Cs₂AuCdO(010) (P2₁/m), 9.7-Å-thick slab by DFT (PBEsol) => electron affinity 2.13 eV
CoVO4 (C2/m), (001) surface, 11.8 Å film by DFT (PBEsol) => electron affinity 5.74 eV